| Compound | Space group | Method | Remark | Energy of formation [eV/atom] |
|---|---|---|---|---|
| ordered GaP₀.₈As₀.₂ | No. 166 | MACE-MPA-0 (machine-learned potential) | - | -0.08 |
| CaTeSe₂ | No. 99 | HSE06 | - | -0.85 |
| ZnNi₅ | No. 189 | MACE-MPA-0 (machine-learned potential) | - | -0.06 |
| BaNbAs₂ | No. 166 | HSE06 | doubtful: it includes the strain energy of another functional's geometry | -0.80 |
| Fe5Sn | P4/mmm | AM05 | doubtful: it includes the strain energy of another functional's geometry | 0.13 |
| Zr₃In₂Ga | No. 123 | AM05 | doubtful: it includes the strain energy of another functional's geometry | -0.45 |
| ScNi6Zn | P-6m2 | r²SCAN | - | -0.19 |
| CoSn₂Si₂ | No. 12 | PBEsol | - | -0.01 |
| MnAu₄ | No. 12 | PBEsol | not the ground state | -0.04 |
| In6GaSb7 | R3 | PBEsol | - | -0.08 |
| Li₂MgGeS₄ | No. 82 | r²SCAN | - | -1.22 |
| Ca6AlSnO2 | Fm-3m | r²SCAN | - | -1.60 |
| Sn₃GeSi₁₀ | No. 160 | SCAN+rVV10 | - | 0.13 |
| La₂PdMgSb₂O₂ | No. 115 | MACE-MPA-0 (machine-learned potential) | - | -1.95 |
| Lu₅TiZn₆ | No. 71 | HSE06 | - | -0.32 |
| Fe3Co2PdNi6 | Pm | PBEsol | - | -0.01 |
| VCrFe4 | F-43m | PET-OMat-S (machine-learned potential) | - | 0.05 |
| LaBiGeN₂O₂ | No. 156 | r²SCAN | - | -1.06 |
| Hf₄IrRhCo₂ | No. 38 | PBEsol | - | -0.63 |
| RbKMg₂BiSb | No. 38 | rMS-RPBEl | doubtful: it includes the strain energy of another functional's geometry | -0.50 |
| ordered Ge₀.₈₇₅Sn₀.₁₂₅ | No. 215 | SCAN | doubtful: it includes the strain energy of another functional's geometry | 0.04 |
| Ca3SnF2 | Cmcm | r²SCAN | - | -2.50 |
| ordered Sc₀.₅Al₀.₅N | No. 166 | TPSS | - | -1.60 |
| InAl₃NAs₃ | No. 156 | PET-MAD-S 1.6 (machine-learned potential) | - | -0.33 |